DFT results

Q: What does PBEsol+D3 give for a CaAl₄(100) slab in I4/mmm (6.4 Å film)?
A: The WF is 4.1 eV.

Task: estimate the HISS result for a Cu₂CdSiS₄(100) slab in I-42m (5.4 Å film).
Answer: VBM depth below vacuum 6.8 eV

Task: estimate the HSE06 result for Fr₂TeCl₆ in Fm-3m.
Answer: average volume per atom 36 A^3/atom

Task: estimate the r²SCAN result for Ca substituting for Y in Y3Ge5 in P-62c (1 in 12) (remark: doubtful).
Answer: energy of substitution 0.8 eV

Task: estimate the HSE06 result for a neutral S vacancy in a sheet of Pt2STe3 (36-atom cell) (remark: doubtful).
Answer: theoretical maximum gap around the Fermi energy 0.271 eV and theoretical electronic gap between occupied and empty levels 0.271 eV

Q: What does HSE06 give for a neutral S vacancy (next to 2 Cu and 2 Zr) in a sheet of Cu2ZrS3 (36-atom cell)?
A: The theoretical maximum gap around the Fermi energy is 1.411 eV and the theoretical electronic gap between occupied and empty levels is 1.411 eV.

Task: estimate the PBEsol result for a neutral Pt antisite on the La site in LaPt₄Zn₂Al in R-3m (32-atom cell).
Answer: D(E) averaged from about 0.4 eV below to about 0.4 eV above E_F 0.402 states/eV per atom

Task: estimate the r2SCAN+D4 result for BeMg₂TeSeS in Cm.
Answer: average electron effective mass 0.42 mₑ

Q: What does PBEsol+D3(BJ) give for Al2PSb in Pmn21?
A: The E_f is -0.2 eV/atom.

Q: What does PBEsol+DMFT give for CoNiAs in F-43m?
A: The largest paramagnetic-state d-shell local moment at long times is 0.198 μB and the instantaneous d-shell moment (maximum over sites) is 1.427 μB.

Q: What does HSE06 give for half-Heusler LuPdBi in F-43m?
A: The theoretical band-gap energy is 0.0 eV.

Q: What does HISS give for a ZnIn₂GeN₄(100) slab in I-42m (11.9 Å film)?
A: The VBM depth below vacuum is 6.6 eV.

Task: estimate the HSE06 result for substitutional Al on the Ga site (site 2 of 2) in manganese gallate in I-4 (1 in 10).
Answer: theoretical maximum gap around the Fermi energy 2.779 eV, theoretical electronic gap between occupied and empty levels 2.779 eV, net spin magnetisation per cell 25 μB and largest atomic spin magnetic moment 4.306 μB

Task: estimate the HSE06 result for an InAl₂P₂As(10-10) slab in P6₃mc (10.4 Å film).
Answer: theoretical band-gap energy 1.6 eV

Q: What does r²SCAN give for an Y₄TaN₅(110) slab in I4 (5.3 Å film)?
A: The D(E) averaged from about 0.2 eV below to about 0.2 eV above E_F is 0.508 states/eV per atom.

Q: What does r2SCAN-L give for Ru2NiCuAl4 in Pmmm?
A: The D(E) averaged from about 0.4 eV below to about 0.4 eV above E_F is 0.295 states/eV per atom.

Q: What does rMS-RPBEl give for Sb substituting for Fe in Fe2Al3Si in Fd-3m (1 in 8) (remark: doubtful: the average over energy may be far from the value at the Fermi level itself, and can even change the other way)?
A: The D(E) averaged from about 0.4 eV below to about 0.4 eV above E_F is 0.453 states/eV per atom.

Task: estimate the PBEsol result for the (11-20) surface of RaPbTeO6 in P312 (8.3 Å film).
Answer: surface energy σ 0.9 J/m²

Task: estimate the r²SCAN result for a neutral Pb antisite on the Te site (site 3 of 4) in Pb₅SnS₂Te₄ in Pm (24-atom cell).
Answer: net spin magnetisation per cell 1.926 μB and largest atomic spin magnetic moment 0.519 μB

Q: What does optB88-vdW give for W substituting for Ti in L12 TiCo3 in Pm-3m (1 in 8) (remark: doubtful)?
A: The net spin magnetisation per cell is 0.002 μB.

Q: What does MS0 give for MgSi₂O₅ in Cmcm (remark: doubtful: it includes the strain energy of another functional's geometry)?
A: The E_f is -2.7 eV/atom.

Q: What does HSE06 give for substitutional La on the Sr site in SrY₃Zn₄ in P4/mmm (1 in 4)?
A: The D(E) averaged from about 0.4 eV below to about 0.4 eV above E_F is 0.640 states/eV per atom.

Q: What does LDA give for substitutional Ir on the Co site in Heusler VCo₂Ga (25% Ir) (remark: doubtful: the smearing may have much effect on the result)?
A: The net spin magnetisation per cell is 3.516 μB and the largest atomic spin magnetic moment is 1.031 μB.

Q: What does N12 give for nickel pyrophosphate in C2/m (remark: not the ground state)?
A: The largest atomic spin magnetic moment is 1.593 μB.